Computed values

Crystal; Symmetry; Theory; Volume [Å³ per atom]
CsCl-type CsBr; Pm-3m; DFT (LDA); 35.3